Computed values

## Hg2 S1 Se1 Te6 Zn6 (space group Cm, No. 8)
PBEsol results
cell volume per atom: 27.7 Å³/atom

## Cs1 Mo3 S3 (space group P63/m, No. 176)
PBEsol results
cell volume per atom: 23.2 Å³/atom

## Ti5Co6Cu (space group Immm)
PBEsol results
cell volume per atom: 12.2 Å³/atom

## Y2Pt2In (space group P4/mbm)
r2SCAN results
cell volume per atom: 22.0 Å³/atom

## Pt7 Si2 Zr1 (space group I4/mmm, No. 139)
PBEsol results
cell volume per atom: 15.5 Å³/atom

## Ga1 Rh1 Zr4 (space group I422, No. 97)
PBEsol results
cell volume per atom: 19.3 Å³/atom

## Al7 Ni5 Pt2 (space group P2/m, No. 10)
r2SCAN results
cell volume per atom: 12.5 Å³/atom

## Fe1 Nb2 Te6 (space group C2/m, No. 12)
rVV10 results
cell volume per atom: 27.9 Å³/atom

## Al2 Fe9 In10 (space group C2, No. 5)
r2SCAN results
cell volume per atom: 17.2 Å³/atom

## Ca2 Mg1 Se3 (space group Immm, No. 71)
r2SCAN+D3(BJ)-ATM results
cell volume per atom: 23.9 Å³/atom

## Ag2 As1 Ba1 Bi1 (space group P4/nmm, No. 129)
r2SCAN results
cell volume per atom: 26.3 Å³/atom

## Al1 Li1 S2 (space group I-42d, No. 122)
BEEF-vdW results
cell volume per atom: 20.0 Å³/atom

## O8 Ta1 Ti2 V1 (space group Imm2, No. 44)
HSE06 results
cell volume per atom: 10.7 Å³/atom

## As3 Cd2 Ge1 P1 Si1 (space group P1, No. 1)
vdW-DF3-opt2 results
cell volume per atom: 24.3 Å³/atom

## Ga1 La5 Se4 (space group I4/m, No. 87)
PBEsol results
cell volume per atom: 27.8 Å³/atom

## Sc5Ni (space group P-1)
PBEsol results
cell volume per atom: 20.8 Å³/atom

## Lu3Au5 (space group P-62m)
r2SCAN results
cell volume per atom: 21.0 Å³/atom

## Ba1 Ir2 (space group P4332, No. 212)
r2SCAN results
cell volume per atom: 25.6 Å³/atom

## Nb1 V4 W5 (space group P4/mmm, No. 123)
r2SCAN results
cell volume per atom: 14.9 Å³/atom

## Bi2 Pb1 Te4 (space group C2/m, No. 12)
rev-vdW-DF2 results
cell volume per atom: 34.8 Å³/atom

## Mg4RhAu2Ag (space group R-3m)
PET-MAD-S 1.6 (machine-learned potential) results
cell volume per atom: 16.6 Å³/atom

## NbIrCo (space group P63/mmc)
r2SCAN results
cell volume per atom: 13.8 Å³/atom

## Pd3 S8 V2 (space group P-3m1, No. 164)
HSE06+D3 results
cell volume per atom: 23.4 Å³/atom

## Al2 In3 Te6 Y1 (space group C2/m, No. 12)
LDA results
cell volume per atom: 28.7 Å³/atom

## Cd1 Sb1 Tl3 (space group P21/m, No. 11)
HSE06 results
cell volume per atom: 28.9 Å³/atom

## Bi1 Co1 Cu1 In1 (space group Pmn21, No. 31)
PBEsol results
cell volume per atom: 17.4 Å³/atom

## ScFe2CP (space group Cmcm)
PET-OMat-S (machine-learned potential) results
cell volume per atom: 11.7 Å³/atom

## As1 O8 Sb1 Sc2 (space group P-1, No. 2)
LAK results
cell volume per atom: 11.3 Å³/atom

## Hg1 Ir3 La2 (space group R-3m, No. 166)
PET-MAD-S 1.6 (machine-learned potential) results
cell volume per atom: 20.2 Å³/atom

## P1 Pd4 Si1 (space group I41/amd, No. 141)
PET-MAD-S 1.6 (machine-learned potential) results
cell volume per atom: 15.3 Å³/atom

## Co2 Cu1 Ni3 Pt1 (space group P-1, No. 2)
MACE-MPA-0 (machine-learned potential) results
cell volume per atom: 11.9 Å³/atom

## SrNiTeO6 (space group P312)
SevenNet-0 (machine-learned potential) results
cell volume per atom: 13.7 Å³/atom